Computed values

According to r²SCAN, CaRhO₃ (space group Pbam) has a D_calc of 5.62 g cm⁻³, a decomposition energy (negative if stable) of 108 meV/atom, an E_coh of 5.02 eV per atom and a total density of states (TDOS) at EF of 0.40 per eV per atom.
At the r2SCAN+rVV10 level, SnGeClF₃ (space group Aem2) shows a D_calc of 4.17 g cm⁻³, a decomposition energy (negative if stable) of 47 meV/atom and an E_coh of 3.93 eV per atom.
According to vdW-DF3-opt2, vulcanite copper(II) telluride has a D_calc of 7.06 g cm⁻³, a decomposition energy (negative if stable) of -3 meV/atom and a total density of states (TDOS) at EF of 0.38 per eV per atom. Measurements on CuTe (Pmmn) find a density of 7.09 g/cm³ (orthorhombic, 298 K).
At the r²SCAN level, Al₄SnTe₄ (space group I4̄) shows a D_calc of 4.31 g cm⁻³, a decomposition energy (negative if stable) of 2 meV/atom and an E_coh of 3.39 eV per atom.
According to r2SCAN+rVV10, zinc dichloride (ZnCl₂) (space group P3̄m1) has a D_calc of 3.60 g cm⁻³, a decomposition energy (negative if stable) of 16 meV/atom and an E_coh of 2.84 eV per atom. When ZnCl2 (phase not stated) is measured, the cohesive energy is 2.73 eV per atom (heats of formation). When ZnCl2 (tetragonal) is measured, the density is 2.91 g/cm³ (298 K).
At the r2SCANh level, Ga₁₇Sn₆SbO₄₀ (space group P1) shows a D_calc of 5.87 g cm⁻³.
According to r²SCAN, Ca₂Sn₅Te₈ (space group P4/mmm) has a D_calc of 5.67 g cm⁻³, a decomposition energy (negative if stable) of 78 meV/atom, an E_coh of 3.19 eV per atom and a total density of states (TDOS) at EF of 0.55 per eV per atom.
According to r²SCAN, KBaFe₃Co₃ (space group Amm2) has a D_calc of 4.66 g cm⁻³, a decomposition energy (negative if stable) of 738 meV/atom, an E_coh of 3.31 eV per atom and a total density of states (TDOS) at EF of 0.51 per eV per atom.
According to r²SCAN, Na₂CaOs₄P₄ (space group I4/mmm) has a D_calc of 8.47 g cm⁻³, a decomposition energy (negative if stable) of 16 meV/atom, an E_coh of 5.13 eV per atom and a total density of states (TDOS) at EF of 0.41 per eV per atom.
According to r2SCAN+rVV10, Na₂C₄H (space group Pmmm) (non-spin-polarized) has a D_calc of 1.40 g cm⁻³, an E_coh of 5.04 eV per atom and a total density of states (TDOS) at EF of 0.23 per eV per atom.
At the r²SCAN level, W3Mo (space group Cmcm) shows a D_calc of 16.97 g cm⁻³, a decomposition energy (negative if stable) of 2 meV/atom, an E_coh of 7.39 eV per atom and a total density of states (TDOS) at EF of 0.40 per eV per atom.
At the r²SCAN level, Ag₄Ir₆O₁₉ (space group I23) shows a D_calc of 8.21 g cm⁻³, a decomposition energy (negative if stable) of 107 meV/atom, an E_coh of 4.28 eV per atom and a total density of states (TDOS) at EF of 0.67 per eV per atom.